Relaxed structures from a DFT study of the reaction O-Si(OEt)3* + H2O + H2O → O-Si(OH)(OEt)2* + EtOH + H2O (co-reactant's ligand exchange; following O-H* + Si(OEt)4 → O-Si(OEt)3* + EtOH; the grafted Si is bonded to one O of the surface) on α-cristobalite SiO2(101) with 4.9 single silanols per nm²

They can include metastable forms and reference structures, such as a clean host or a free molecule. Learned potentials proposed many of the starting structures, and made any amorphous part.

A slab (C6H34O69Si33), relaxed in r2SCAN+rVV10 with the first 40 atoms held:
142
Lattice="12.8567 0 0 -2.0524 12.6918 0 0 0 27.5" pbc="T T F"
H 7.08 2.814 6
H 3.353 5.987 6
H -0.375 9.16 6
H 8.755 12.333 6
H 1.73 0.184 6.474
H 10.859 3.357 6.474
H 7.132 6.53 6.474
H 3.405 9.703 6.474
O 5.86 1.102 7.332
O 2.133 4.275 7.332
O 11.262 7.448 7.332
O 7.535 10.621 7.332
Si 6.589 2.542 7.355
Si 2.862 5.715 7.355
Si -0.866 8.888 7.355
Si 8.264 12.061 7.355
Si 2.254 0.295 7.843
O 9.267 0.518 7.773
Si 11.383 3.467 7.843
O 5.539 3.691 7.773
Si 7.656 6.64 7.843
O 1.812 6.864 7.773
Si 3.929 9.813 7.843
O 10.941 10.037 7.773
O 0 2.816 7.898
O 9.129 5.989 7.898
O 5.402 9.162 7.898
O 1.675 12.335 7.898
Si 5.232 0.017 8.345
O 2.383 1.84 8.29
Si 1.505 3.19 8.345
O 11.512 5.013 8.29
Si 10.634 6.363 8.345
O 7.785 8.186 8.29
Si 6.907 9.536 8.345
O 4.058 11.358 8.29
O 7.806 2.577 8.414
O 4.078 5.75 8.414
O 0.351 8.923 8.414
O 9.481 12.096 8.414
Si 9.101 1.719 8.844
Si 5.382 4.892 8.848
Si 10.773 11.237 8.848
O 10.41 2.669 8.866
O 6.681 5.851 8.863
Si 1.65 8.065 8.853
O 2.952 9.021 8.865
O -0.774 12.187 8.867
O 5.269 0.642 9.839
O 1.501 3.791 9.842
O 10.702 7.017 9.817
O 6.938 10.178 9.825
O 8.854 1.144 10.327
O 5.227 4.305 10.345
O 10.528 10.65 10.331
O 1.473 7.493 10.356
O 9.381 5.249 11.199
O 5.546 8.478 11.238
Si 4.669 0.375 11.311
Si 0.953 3.559 11.341
Si 10.083 6.704 11.266
Si 6.322 9.897 11.286
O 1.799 11.666 11.254
O 0.236 2.118 11.458
O 9 7.843 11.632
O 3.673 1.58 11.719
O -0.077 4.742 11.722
O 5.301 11.074 11.689
O 10.926 0.61 11.841
Si 9.465 1.286 11.816
Si 5.795 4.513 11.849
Si 11.079 10.793 11.842
Si 1.992 7.677 11.879
O -0.298 10.145 11.921
O 7.273 3.903 12.041
O 3.467 7.058 12.082
O 9.639 2.837 12.242
O 5.881 6.076 12.23
Si 8.825 4.225 12.33
O 2.097 9.243 12.289
Si 1.203 10.588 12.295
O -1.642 12.329 12.31
O 5.834 0.333 12.431
Si 12.392 1.003 12.411
O 2.201 3.669 12.364
O 11.24 6.759 12.393
Si 5.012 7.43 12.353
O 7.51 9.88 12.383
O 8.453 0.538 12.825
Si 3.488 2.785 12.782
O 4.802 3.721 12.842
Si -0.308 5.908 12.825
Si 8.804 8.992 12.756
O 10.1 9.959 12.83
Si 5.138 12.222 12.824
O 0.973 6.903 12.867
O 9.019 4.919 13.796
O 5.156 8.069 13.841
O 1.226 11.263 13.761
O 12.227 1.478 13.932
H 6.053 8.252 14.148
H 9.916 4.877 14.157
O 8.484 8.297 14.196
O 3.131 2.256 14.268
O -0.665 5.302 14.281
H 8.731 7.369 14.281
O 5.071 11.631 14.323
H -0.062 2.137 14.389
H 4.383 11.016 14.609
H 3.631 1.53 14.704
H -0.088 4.635 14.704
H 2.708 8.537 14.82
H 1.73 3.019 14.961
H -0.646 9.968 14.999
H 6.628 1.583 15.085
H 10.717 11.968 15.217
O 0.846 3.227 15.333
Si 1.651 11.453 15.298
O 4.347 0.241 15.482
O 2.807 10.392 15.721
H 5.42 2.683 15.779
C 2.579 8.967 15.814
H 9.938 10.491 15.798
C 6.078 1.839 15.99
C -0.791 10.46 15.966
C 10.75 11.195 15.987
H 1.55 8.785 16.141
H 0.866 2.725 16.168
O 0.301 11.382 16.211
C 5.302 0.649 16.494
H 4.583 8.573 16.457
H 6.799 2.149 16.749
H -0.75 9.696 16.747
H 3.912 12.498 16.699
H 1.811 0.461 16.843
H 3.428 7.289 16.826
C 3.564 8.371 16.786
H 10.58 11.665 16.958
O 1.636 1.33 17.243
H 4.738 0.894 17.399
H 3.423 8.781 17.787
H 1.387 1.135 18.149

A slab (C6H34O69Si33), relaxed in r2SCAN+rVV10 with the first 40 atoms held:
142
Lattice="12.8567 0 0 -2.0524 12.6918 0 0 0 27.5" pbc="T T F"
H 7.08 2.814 6
H 3.353 5.987 6
H -0.375 9.16 6
H 8.755 12.333 6
H 1.73 0.184 6.474
H 10.859 3.357 6.474
H 7.132 6.53 6.474
H 3.405 9.703 6.474
O 5.86 1.102 7.332
O 2.133 4.275 7.332
O 11.262 7.448 7.332
O 7.535 10.621 7.332
Si 6.589 2.542 7.355
Si 2.862 5.715 7.355
Si -0.866 8.888 7.355
Si 8.264 12.061 7.355
Si 2.254 0.295 7.843
O 9.267 0.518 7.773
Si 11.383 3.467 7.843
O 5.539 3.691 7.773
Si 7.656 6.64 7.843
O 1.812 6.864 7.773
Si 3.929 9.813 7.843
O 10.941 10.037 7.773
O 0 2.816 7.898
O 9.129 5.989 7.898
O 5.402 9.162 7.898
O 1.675 12.335 7.898
Si 5.232 0.017 8.345
O 2.383 1.84 8.29
Si 1.505 3.19 8.345
O 11.512 5.013 8.29
Si 10.634 6.363 8.345
O 7.785 8.186 8.29
Si 6.907 9.536 8.345
O 4.058 11.358 8.29
O 7.806 2.577 8.414
O 4.078 5.75 8.414
O 0.351 8.923 8.414
O 9.481 12.096 8.414
Si 9.102 1.721 8.844
Si 5.38 4.892 8.845
O 10.409 2.671 8.864
O 6.68 5.85 8.863
Si 1.65 8.064 8.856
O 2.952 9.02 8.865
Si 10.774 11.241 8.853
O -0.77 12.183 8.866
O 1.56 3.801 9.836
O 10.692 7.009 9.819
O 6.929 10.171 9.829
O 5.262 0.612 9.851
O 8.857 1.156 10.33
O 5.207 4.29 10.332
O 1.46 7.495 10.361
O 10.516 10.706 10.356
O 0.157 2.08 11.238
O 9.266 5.293 11.187
O 5.465 8.513 11.232
Si 4.64 0.358 11.318
Si 0.919 3.505 11.284
Si 10.037 6.714 11.256
Si 6.277 9.914 11.28
O 1.774 11.643 11.286
O -0.123 4.699 11.613
O 9 7.896 11.608
O 3.645 1.575 11.686
O 5.288 11.124 11.662
Si 9.418 1.337 11.834
Si 5.719 4.519 11.848
O 10.878 0.67 11.93
Si 1.934 7.654 11.901
Si 11.026 10.854 11.883
O -0.359 10.196 11.98
O 7.191 3.904 12.087
O 3.418 7.066 12.128
O 9.582 2.896 12.239
O 5.831 6.091 12.189
Si 8.74 4.267 12.332
Si 4.969 7.446 12.349
O 1.998 9.211 12.346
Si 1.157 10.589 12.342
Si 12.378 1.091 12.365
O 2.075 3.537 12.418
O 11.194 6.708 12.387
O 7.447 9.869 12.395
O -1.7 12.386 12.386
O 5.783 0.328 12.462
O 8.39 0.602 12.83
Si 3.43 2.738 12.795
O 4.682 3.762 12.82
Si -0.357 5.82 12.754
O 0.911 6.826 12.847
Si 8.765 9.013 12.754
Si 5.111 12.243 12.828
O 10.027 10.021 12.85
O 12.398 1.892 13.766
O 8.949 4.981 13.789
O 5.169 8.067 13.837
O 1.209 11.265 13.808
H 9.849 4.933 14.14
H 6.076 8.25 14.112
H -0.477 4.138 14.206
O -0.697 5.08 14.165
H 8.658 7.324 14.208
O 8.472 8.272 14.177
O 3.22 2.124 14.279
O 5.093 11.622 14.31
H 3.807 1.416 14.615
H -0.002 1.51 14.561
H -0.135 8.783 14.615
H 4.426 10.983 14.612
H 3.001 8.262 15.05
H -1.106 11.071 15.06
H 11.051 8.682 15.165
H 1.865 1.484 15.259
H 6.605 1.479 15.316
Si 1.742 11.259 15.324
C -0.795 8.964 15.467
O 4.348 0.07 15.608
O 1.097 1.001 15.615
O 3.004 10.261 15.551
C -0.788 10.417 15.874
H 5.349 2.515 16.028
C 2.937 8.874 15.95
C 6.028 1.682 16.219
H -0.486 8.319 16.29
O 0.525 10.84 16.327
H 1.975 8.695 16.436
H 5.032 8.807 16.403
H 1.238 0.916 16.574
C 5.274 0.45 16.654
H -1.46 10.589 16.717
H 3.907 12.31 16.83
C 4.082 8.58 16.885
H 6.723 1.982 17.006
H 4.079 7.522 17.151
H 4.692 0.637 17.56
H 0.203 12.086 17.634
H 3.999 9.171 17.799
O 2.011 0.205 18.118
H -0.527 12.604 18.892

A slab (C6H34O69Si33), relaxed in r2SCAN+rVV10 with the first 40 atoms held:
142
Lattice="12.8567 0 0 -2.0524 12.6918 0 0 0 27.5" pbc="T T F"
H 7.08 2.814 6
H 3.353 5.987 6
H -0.375 9.16 6
H 8.755 12.333 6
H 1.73 0.184 6.474
H 10.859 3.357 6.474
H 7.132 6.53 6.474
H 3.405 9.703 6.474
O 5.86 1.102 7.332
O 2.133 4.275 7.332
O 11.262 7.448 7.332
O 7.535 10.621 7.332
Si 6.589 2.542 7.355
Si 2.862 5.715 7.355
Si -0.866 8.888 7.355
Si 8.264 12.061 7.355
Si 2.254 0.294 7.843
O 9.266 0.518 7.774
Si 11.383 3.467 7.843
O 5.539 3.691 7.774
Si 7.656 6.64 7.843
O 1.812 6.864 7.774
Si 3.929 9.813 7.843
O 10.942 10.037 7.774
O 0 2.816 7.898
O 9.129 5.989 7.898
O 5.402 9.162 7.898
O 1.675 12.335 7.898
Si 5.232 0.017 8.345
O 2.383 1.84 8.29
Si 1.505 3.19 8.345
O 11.512 5.013 8.29
Si 10.634 6.363 8.345
O 7.785 8.186 8.29
Si 6.907 9.536 8.345
O 4.058 11.358 8.29
O 7.806 2.577 8.414
O 4.078 5.75 8.414
O 0.351 8.923 8.414
O 9.48 12.096 8.414
Si 9.102 1.719 8.845
Si 5.382 4.892 8.849
Si 10.773 11.237 8.847
O 10.41 2.669 8.866
O 6.68 5.851 8.863
Si 1.65 8.065 8.855
O 2.953 9.021 8.865
O -0.775 12.188 8.867
O 5.268 0.64 9.839
O 1.498 3.79 9.842
O 10.706 7.018 9.816
O 6.938 10.176 9.826
O 8.856 1.146 10.327
O 5.227 4.303 10.345
O 10.527 10.647 10.329
O 1.47 7.503 10.362
O 9.379 5.25 11.194
O 5.538 8.48 11.239
Si 4.669 0.373 11.312
Si 0.952 3.56 11.342
Si 10.083 6.705 11.263
Si 6.318 9.898 11.286
O 1.802 11.662 11.255
O 0.236 2.121 11.469
O 8.998 7.846 11.621
O 3.67 1.578 11.717
O -0.078 4.745 11.72
O 5.303 11.08 11.687
O 10.928 0.613 11.845
Si 9.467 1.29 11.817
Si 5.794 4.512 11.85
Si 11.076 10.792 11.839
Si 1.987 7.681 11.887
O -0.299 10.145 11.922
O 7.274 3.906 12.043
O 3.461 7.059 12.085
O 9.641 2.842 12.241
O 5.876 6.076 12.229
Si 8.825 4.228 12.328
O 2.09 9.244 12.312
Si 1.199 10.591 12.301
O -1.639 12.328 12.304
O 5.833 0.333 12.432
Si 12.394 1.001 12.419
O 2.203 3.674 12.361
O 11.235 6.759 12.395
Si 5.007 7.43 12.354
O 7.503 9.872 12.387
O 8.453 0.544 12.824
Si 3.486 2.784 12.78
O 4.802 3.717 12.842
Si -0.312 5.908 12.827
Si 8.802 8.988 12.751
O 10.092 9.963 12.825
Si 5.141 12.226 12.825
O 0.968 6.902 12.872
O 9.021 4.929 13.791
O 5.151 8.065 13.843
O 1.214 11.282 13.762
O 12.234 1.461 13.944
H 6.047 8.258 14.147
H 9.919 4.888 14.152
H 8.715 7.341 14.249
O 8.5 8.28 14.188
O 3.124 2.252 14.264
O -0.674 5.297 14.28
O 5.082 11.633 14.322
H -0.058 2.118 14.405
H 4.376 11.046 14.629
H 3.636 1.529 14.695
H -0.095 4.633 14.705
H -0.294 9.05 14.834
H -1.211 11.389 14.863
H 6.573 1.708 15.019
H 1.732 3.001 14.969
H 2.783 8.499 15.002
O 0.85 3.211 15.347
H 10.88 9.063 15.348
Si 1.673 11.465 15.289
O 4.375 0.259 15.447
C -0.97 9.38 15.627
O 2.859 10.439 15.704
H 5.36 2.738 15.801
C -0.946 10.879 15.792
C 6.053 1.911 15.956
C 2.726 9.023 15.958
H 0.874 2.716 16.184
O 0.35 11.363 16.236
C 5.339 0.677 16.446
H 1.748 8.834 16.408
H 4.807 8.821 16.43
H -0.693 8.879 16.557
H -1.654 11.197 16.56
H 3.987 12.549 16.608
H 6.795 2.218 16.695
H 1.944 0.443 16.9
C 3.84 8.591 16.876
H 3.788 7.513 17.038
O 1.673 1.297 17.278
H 4.792 0.875 17.373
H 3.766 9.096 17.84
H 1.396 1.089 18.174

A slab (C6H30O67Si33), relaxed in r2SCAN+rVV10 with the first 40 atoms held:
136
Lattice="12.8567 0 0 -2.0524 12.6918 0 0 0 27.5" pbc="T T F"
H 7.08 2.814 6
H 3.353 5.987 6
H -0.375 9.16 6
H 8.755 12.333 6
H 1.73 0.184 6.474
H 10.859 3.357 6.474
H 7.132 6.53 6.474
H 3.405 9.703 6.474
O 5.86 1.102 7.332
O 2.133 4.275 7.332
O 11.262 7.448 7.332
O 7.535 10.621 7.332
Si 6.589 2.542 7.355
Si 2.862 5.715 7.355
Si -0.866 8.888 7.355
Si 8.264 12.061 7.355
Si 2.254 0.294 7.843
O 9.266 0.518 7.774
Si 11.383 3.467 7.843
O 5.539 3.691 7.774
Si 7.656 6.64 7.843
O 1.812 6.864 7.774
Si 3.929 9.813 7.843
O 10.942 10.037 7.774
O 0 2.816 7.898
O 9.129 5.989 7.898
O 5.402 9.162 7.898
O 1.675 12.335 7.898
Si 5.232 0.017 8.345
O 2.383 1.84 8.29
Si 1.505 3.19 8.345
O 11.512 5.013 8.29
Si 10.634 6.363 8.345
O 7.785 8.186 8.29
Si 6.907 9.536 8.345
O 4.058 11.358 8.29
O 7.806 2.577 8.414
O 4.078 5.75 8.414
O 0.351 8.923 8.414
O 9.48 12.096 8.414
Si 10.773 11.238 8.845
Si 9.11 1.721 8.851
O 10.408 2.68 8.862
Si 5.377 4.89 8.853
O 6.679 5.847 8.864
Si 1.65 8.065 8.854
O 2.953 9.021 8.865
O -0.774 12.185 8.867
O 5.252 0.629 9.844
O 1.526 3.843 9.815
O 10.681 7.011 9.819
O 6.918 10.17 9.829
O 5.189 4.296 10.345
O 10.5 10.659 10.326
O 8.962 1.153 10.354
O 1.463 7.502 10.36
O 0.149 2.127 11.244
O 9.215 5.334 11.198
Si 4.618 0.38 11.31
Si 0.888 3.569 11.264
Si 10.004 6.746 11.251
O 5.479 8.52 11.269
Si 6.273 9.934 11.288
O 1.755 11.665 11.269
O -0.159 4.749 11.617
O 8.98 7.943 11.589
O 3.612 1.592 11.672
O 5.282 11.148 11.655
Si 11.043 10.824 11.837
Si 9.446 1.378 11.884
Si 5.683 4.51 11.874
Si 1.936 7.684 11.898
O -0.349 10.154 11.928
O 7.162 3.906 12.105
O 3.409 7.08 12.137
O 10.915 0.765 12.154
O 5.796 6.08 12.222
O -1.644 12.376 12.249
O 9.566 2.948 12.254
Si 8.702 4.304 12.346
O 2.025 9.243 12.327
Si 1.148 10.599 12.32
O 5.769 0.353 12.444
Si 12.476 1.091 12.382
O 2.068 3.626 12.361
O 11.156 6.75 12.389
Si 4.961 7.452 12.377
O 7.452 9.924 12.396
Si 8.761 9.052 12.749
O 8.376 0.633 12.823
Si 3.365 2.751 12.782
O 4.655 3.73 12.849
Si -0.384 5.884 12.751
O 0.889 6.88 12.839
O 10.036 10.047 12.839
Si 5.097 12.271 12.819
O -0.108 1.752 13.846
O 8.904 5.024 13.801
O 1.147 11.282 13.78
O 5.149 8.066 13.868
H 0.823 1.786 14.123
H 6.049 8.272 14.149
O 2.938 2.133 14.214
H 9.802 4.977 14.158
O -0.732 5.182 14.181
H 8.663 7.365 14.213
O 8.462 8.308 14.167
H -0.355 4.312 14.349
O 5.077 11.654 14.3
H 4.375 11.065 14.629
H 3.483 1.441 14.651
H -0.403 8.889 14.777
H 2.983 8.4 15.03
H 6.435 1.697 15.051
H -1.167 11.259 15.068
Si 1.678 11.355 15.302
H 10.801 8.953 15.392
O 4.279 0.189 15.481
C -1.017 9.182 15.634
O 2.961 10.39 15.564
H 5.185 2.694 15.819
C 2.883 8.996 15.938
C -0.871 10.656 15.933
C 5.904 1.891 15.984
O 0.478 10.979 16.31
H 1.904 8.807 16.385
C 5.226 0.637 16.478
H -0.719 8.583 16.496
H 4.961 8.94 16.468
H 3.902 12.533 16.645
H 6.631 2.23 16.724
H -1.501 10.948 16.774
C 3.996 8.688 16.907
H 3.996 7.623 17.145
H 4.679 0.819 17.407
H 3.873 9.253 17.833

A slab (C4H26O67Si33), relaxed in r2SCAN+rVV10 with the first 40 atoms held:
130
Lattice="12.8567 0 0 -2.0524 12.6918 0 0 0 27.5" pbc="T T F"
H 7.08 2.814 6
H 3.353 5.987 6
H -0.375 9.16 6
H 8.755 12.333 6
H 1.73 0.184 6.474
H 10.859 3.357 6.474
H 7.132 6.53 6.474
H 3.405 9.703 6.474
O 5.86 1.102 7.332
O 2.133 4.275 7.332
O 11.262 7.448 7.332
O 7.535 10.621 7.332
Si 6.589 2.542 7.355
Si 2.862 5.715 7.355
Si -0.866 8.888 7.355
Si 8.264 12.061 7.355
Si 2.254 0.295 7.843
O 9.267 0.518 7.773
Si 11.383 3.467 7.843
O 5.539 3.691 7.773
Si 7.656 6.64 7.843
O 1.812 6.864 7.773
Si 3.929 9.813 7.843
O 10.941 10.037 7.773
O 0 2.816 7.898
O 9.129 5.989 7.898
O 5.402 9.162 7.898
O 1.675 12.335 7.898
Si 5.232 0.017 8.345
O 2.383 1.84 8.29
Si 1.505 3.19 8.345
O 11.512 5.013 8.29
Si 10.634 6.363 8.345
O 7.785 8.186 8.29
Si 6.907 9.536 8.345
O 4.058 11.358 8.29
O 7.806 2.577 8.414
O 4.078 5.75 8.414
O 0.351 8.923 8.414
O 9.481 12.096 8.414
Si 9.111 1.723 8.846
Si 1.646 8.064 8.849
Si 10.772 11.238 8.845
O 10.409 2.682 8.861
Si 5.377 4.892 8.858
O 6.68 5.847 8.863
O 2.953 9.016 8.868
O -0.772 12.183 8.868
O 1.546 3.835 9.819
O 10.69 7.016 9.816
O 6.918 10.14 9.843
O 5.266 0.613 9.85
O 8.966 1.156 10.347
O 1.414 7.49 10.342
O 10.488 10.667 10.328
O 5.192 4.331 10.364
O 0.199 2.075 11.215
O 9.216 5.331 11.173
Si 10.017 6.735 11.246
Si 4.652 0.342 11.32
Si 0.919 3.525 11.267
O 5.499 8.507 11.344
Si 6.303 9.917 11.318
O 1.813 11.612 11.281
O -0.151 4.68 11.631
O 8.999 7.93 11.599
O 3.627 1.538 11.683
O 5.328 11.145 11.681
Si 11.059 10.806 11.83
Si 9.474 1.392 11.867
Si 5.686 4.51 11.899
Si 1.915 7.628 11.871
O -0.332 10.132 11.863
O 3.394 7.013 12.028
O 10.939 0.765 12.118
O 7.173 3.915 12.103
O 9.594 2.962 12.235
Si 8.715 4.309 12.332
O 5.776 6.07 12.32
O 2.02 9.177 12.337
Si 1.16 10.546 12.302
O -1.625 12.349 12.274
Si 12.5 1.069 12.367
O 2.09 3.567 12.376
O 11.173 6.707 12.378
Si 4.905 7.429 12.398
O 7.488 9.905 12.419
O 5.8 0.336 12.456
O 8.407 0.665 12.817
Si 3.391 2.696 12.794
Si -0.382 5.824 12.752
O 0.9 6.811 12.83
Si 8.797 9.028 12.771
O 10.076 10.021 12.846
Si 5.149 12.285 12.83
O 4.675 3.683 12.854
O -0.106 1.763 13.821
O 8.923 5.035 13.783
O 1.121 11.196 13.778
O 4.889 8.059 13.903
H 0.812 1.758 14.134
H 9.819 4.983 14.145
O 2.989 2.061 14.228
O -0.738 5.129 14.182
H 8.657 7.323 14.201
O 8.543 8.281 14.191
H -0.405 4.235 14.324
H 5.73 8.346 14.275
O 5.167 11.696 14.32
H -0.322 8.726 14.472
H 3.507 1.341 14.639
H 4.46 11.1 14.636
H 3.197 9.33 15.001
H 6.34 1.576 15.267
H 10.979 8.573 15.287
O 3.155 10.249 15.288
H -1.09 10.939 15.343
Si 1.766 11.114 15.257
C -0.821 8.801 15.441
O 2.2 12.649 15.583
C -0.672 10.188 16.021
H 5.045 2.465 16.096
H -0.392 8.053 16.11
C 5.801 1.686 16.209
O 0.708 10.487 16.293
C 5.177 0.374 16.614
H 3.891 12.297 16.734
H 6.512 2.008 16.972
H -1.193 10.27 16.976
H 4.622 0.467 17.551

A slab (C4H26O67Si33), relaxed in r2SCAN+rVV10 with the first 40 atoms held:
130
Lattice="12.8567 0 0 -2.0524 12.6918 0 0 0 27.5" pbc="T T F"
H 7.08 2.814 6
H 3.353 5.987 6
H -0.375 9.16 6
H 8.755 12.333 6
H 1.73 0.184 6.474
H 10.859 3.357 6.474
H 7.132 6.53 6.474
H 3.405 9.703 6.474
O 5.86 1.102 7.332
O 2.133 4.275 7.332
O 11.262 7.448 7.332
O 7.535 10.621 7.332
Si 6.589 2.542 7.355
Si 2.862 5.715 7.355
Si -0.866 8.888 7.355
Si 8.264 12.061 7.355
Si 2.254 0.295 7.843
O 9.267 0.518 7.773
Si 11.383 3.467 7.843
O 5.539 3.691 7.773
Si 7.656 6.64 7.843
O 1.812 6.864 7.773
Si 3.929 9.813 7.843
O 10.941 10.037 7.773
O 0 2.816 7.898
O 9.129 5.989 7.898
O 5.402 9.162 7.898
O 1.675 12.335 7.898
Si 5.232 0.017 8.345
O 2.383 1.84 8.29
Si 1.505 3.19 8.345
O 11.512 5.013 8.29
Si 10.634 6.363 8.345
O 7.785 8.186 8.29
Si 6.907 9.536 8.345
O 4.058 11.358 8.29
O 7.806 2.577 8.414
O 4.078 5.75 8.414
O 0.351 8.923 8.414
O 9.481 12.096 8.414
Si 10.773 11.238 8.845
Si 9.11 1.721 8.85
O 10.408 2.68 8.862
Si 5.378 4.89 8.852
O 6.68 5.847 8.864
Si 1.65 8.064 8.853
O 2.952 9.021 8.865
O -0.773 12.184 8.868
O 5.251 0.637 9.838
O 1.536 3.829 9.824
O 10.685 7.01 9.819
O 6.904 10.176 9.83
O 5.192 4.299 10.344
O 10.497 10.659 10.326
O 8.956 1.152 10.353
O 1.468 7.486 10.353
O 0.163 2.105 11.246
O 9.239 5.313 11.191
Si 4.617 0.381 11.3
Si 0.902 3.547 11.275
Si 10.018 6.73 11.252
O 5.498 8.496 11.261
Si 6.281 9.914 11.295
O 1.777 11.655 11.265
O -0.145 4.726 11.63
O 8.985 7.918 11.597
O 3.604 1.581 11.672
O 5.273 11.103 11.712
Si 11.054 10.808 11.833
Si 9.455 1.366 11.881
Si 5.696 4.5 11.871
Si 1.947 7.669 11.89
O -0.335 10.142 11.899
O 10.923 0.746 12.133
O 7.176 3.895 12.087
O 3.423 7.068 12.131
O 5.81 6.067 12.238
O 9.576 2.931 12.264
Si 8.715 4.292 12.341
O 2.04 9.229 12.305
Si 1.16 10.583 12.308
O -1.637 12.356 12.262
O 5.787 0.381 12.416
Si 12.482 1.071 12.38
O 2.07 3.593 12.388
O 11.172 6.736 12.386
Si 4.973 7.439 12.377
O 7.471 9.913 12.39
O 8.393 0.61 12.824
Si 3.383 2.734 12.796
O 4.672 3.714 12.842
Si -0.369 5.87 12.755
O 0.905 6.865 12.835
Si 8.774 9.034 12.75
O 10.056 10.02 12.835
Si 5.093 12.279 12.815
O -0.124 1.733 13.848
O 8.911 5.019 13.792
O 1.15 11.246 13.771
O 5.164 8.076 13.859
H 0.794 1.738 14.158
O 3.008 2.107 14.238
H 9.799 4.954 14.167
O -0.718 5.18 14.189
H 8.695 7.367 14.236
H 6.071 8.196 14.168
O 8.458 8.301 14.169
O 4.968 11.746 14.337
H -0.332 4.317 14.371
H 4.453 10.957 14.579
H 3.61 1.48 14.687
H 2.86 8.297 14.875
H -0.541 9.128 14.858
H -1.118 11.548 15.121
H 5.462 0.121 15.249
Si 1.755 11.352 15.273
O 4.514 0.124 15.451
H 10.7 9.319 15.537
O 2.94 10.258 15.499
C -1.095 9.48 15.733
C 2.705 8.863 15.794
C -0.834 10.947 15.99
H 1.668 8.736 16.115
O 0.543 11.192 16.317
H 4.691 8.577 16.551
H -0.806 8.879 16.597
H -1.413 11.298 16.846
C 3.661 8.415 16.87
H 3.527 7.35 17.063
H 3.487 8.964 17.796

A slab (C4H26O67Si33), relaxed in r2SCAN+rVV10 with the first 40 atoms held:
130
Lattice="12.8567 0 0 -2.0524 12.6918 0 0 0 27.5" pbc="T T F"
H 7.08 2.814 6
H 3.353 5.987 6
H -0.375 9.16 6
H 8.755 12.333 6
H 1.73 0.184 6.474
H 10.859 3.357 6.474
H 7.132 6.53 6.474
H 3.405 9.703 6.474
O 5.86 1.102 7.332
O 2.133 4.275 7.332
O 11.262 7.448 7.332
O 7.535 10.621 7.332
Si 6.589 2.542 7.355
Si 2.862 5.715 7.355
Si -0.866 8.888 7.355
Si 8.264 12.061 7.355
Si 2.254 0.295 7.843
O 9.267 0.518 7.773
Si 11.383 3.467 7.843
O 5.539 3.691 7.773
Si 7.656 6.64 7.843
O 1.812 6.864 7.773
Si 3.929 9.813 7.843
O 10.941 10.037 7.773
O 0 2.816 7.898
O 9.129 5.989 7.898
O 5.402 9.162 7.898
O 1.675 12.335 7.898
Si 5.232 0.017 8.345
O 2.383 1.84 8.29
Si 1.505 3.19 8.345
O 11.512 5.013 8.29
Si 10.634 6.363 8.345
O 7.785 8.186 8.29
Si 6.907 9.536 8.345
O 4.058 11.358 8.29
O 7.806 2.577 8.414
O 4.078 5.75 8.414
O 0.351 8.923 8.414
O 9.481 12.096 8.414
Si 10.773 11.238 8.846
Si 9.109 1.721 8.85
O 10.409 2.678 8.863
Si 5.378 4.891 8.853
O 6.68 5.847 8.863
Si 1.65 8.065 8.853
O 2.952 9.021 8.865
O -0.773 12.184 8.868
O 5.246 0.63 9.839
O 1.544 3.826 9.825
O 10.682 7.006 9.821
O 6.911 10.179 9.828
O 5.192 4.309 10.349
O 10.498 10.667 10.33
O 8.945 1.153 10.354
O 1.466 7.488 10.352
O 0.176 2.084 11.224
O 9.249 5.297 11.196
O 5.515 8.479 11.244
Si 4.623 0.376 11.306
Si 0.908 3.53 11.272
Si 10.023 6.718 11.258
Si 6.29 9.9 11.289
O 1.792 11.646 11.298
O -0.15 4.699 11.628
O 8.987 7.9 11.611
O 3.61 1.575 11.677
O 5.268 11.08 11.705
Si 11.057 10.804 11.838
Si 9.452 1.355 11.879
Si 5.696 4.502 11.877
Si 1.948 7.66 11.888
O -0.331 10.144 11.895
O 10.924 0.738 12.111
O 7.175 3.892 12.087
O 3.431 7.068 12.115
O 9.567 2.915 12.28
Si 8.714 4.283 12.347
O 5.814 6.065 12.262
O 2.034 9.216 12.32
Si 1.159 10.575 12.334
O -1.641 12.351 12.285
O 5.809 0.392 12.405
Si 12.479 1.068 12.367
O 2.066 3.571 12.397
O 11.184 6.721 12.386
Si 4.978 7.44 12.372
O 7.477 9.908 12.386
O 8.407 0.577 12.828
Si 3.388 2.725 12.803
O 4.669 3.715 12.843
Si -0.362 5.846 12.753
O 0.918 6.834 12.826
Si 8.776 9.024 12.757
O 10.062 10.005 12.834
Si 5.096 12.262 12.798
O -0.151 1.766 13.824
O 8.907 5.011 13.797
O 5.157 8.113 13.842
O 1.133 11.22 13.8
H 0.761 1.775 14.15
O 3.032 2.093 14.247
H 9.793 4.945 14.178
O -0.699 5.154 14.188
H 6.058 8.181 14.184
O 8.444 8.304 14.177
H -0.365 4.261 14.33
H 8.701 7.378 14.266
O 4.929 11.708 14.317
H 4.556 10.836 14.497
H 3.652 1.474 14.686
H 2.86 8.366 14.796
H -0.86 12.385 14.936
H 0.391 8.751 15.064
H 5.491 0.008 15.16
Si 1.669 11.383 15.33
O 4.561 0.094 15.426
H 11.057 10.14 15.429
C 2.454 8.77 15.724
O 2.692 10.193 15.717
H 0.925 7.294 15.891
C 1.003 8.383 15.892
H 9.919 11.408 15.89
C -0.881 12.013 15.965
C 10.894 10.97 16.116
O 0.395 11.459 16.309
H 3.055 8.374 16.545
H 0.994 0.171 16.629
H 0.59 8.767 16.824
H 10.873 10.582 17.135
